Simulation summary

Si₂₂C₂₂O₃₃H₆₆ supercell representing low-k OSG (SiCOH) with one terminal methyl per Si, reaction Si-CH3 + H2S → Si-SH + CH4 of one molecule with one Si-CH3 bond, one typical bond, r = 1.85 Å, θ(Si–C–X) = 110°/111°/112°, nearest neighbors of attacked Si: 3 O and 1 C, of leaving C: 3 H and 1 Si by r2SCAN+rVV10 (remark: barely checked against measurements; the glass is a bond-switching model; probably about 0.2 eV too low, to judge by coupled cluster on molecules) => transition state energy ETS (referenced to the free gas and pristine glass) 2.22 eV, activation energy Ea from the lowest-energy pre-reaction state at the bond 2.65 eV
β-Si₃N₄(0001) with OH and NH coverages of 6.0 and 6.0 nm⁻², etch step (*N)SiF3 + HF(g) + H2O(g) → *NH + H2O(g) + SiF4(g) (HF breaking the last Si-N back bond, with H2O as the proton's relay; once the site has reacted with 2 HF), 1.50 nm² supercell by HSE06-D3(BJ)//r2SCAN+rVV10 with a CCSD(T) cluster correction (remark: r2SCAN+rVV10 missed its lab check on barriers; the reference surface relaxed to a lower form; the surface is metastable, as it has a lower form) => barrier height relative to the separated reactants 0.61 eV, Ea,rev (from adsorbed products) 2.18 eV
amorphous SiBCN containing 8 atomic percent hydrogen (modeled as Si₂₈B₂₄N₅₄C₈H₁₀), reaction Si-C + CH3OH → Si-OCH3 + H-C of one molecule with one Si-C bond, typical-bond average, N = 3 by r2SCAN on r2SCAN+rVV10 geometries (remark: barely checked against measurements; the glass is a bond-switching model; this glass's gap and easiest reactions may be those of defects; probably about 0.2 eV too low, to judge by coupled cluster on molecules; many such bonds gave no path; at some sites the attacked bond doesn't fully break) => transition state energy ETS (referenced to the free gas and pristine glass) 4.24 eV
Y₂O₃ in non-crystalline form, reaction Y-O + NH3 → Y-NH2 + H-O of one molecule with one Y-O bond, one Y–O bond (2.12 Å, chosen for a low saddle-point energy), Y under attack 5-fold coordinated by O, leaving O 4-fold by Y at 96°, 98° and 160° to the bond by r2SCAN+rVV10 (remark: barely checked against measurements; a learned potential made the glass; other bonds change too; probably about 0.2 eV too low, to judge by coupled cluster on molecules; the search is unsure in glasses with a metal; the attacked bond doesn't fully break) => transition state energy ETS (referenced to the free gas and pristine glass) -0.21 eV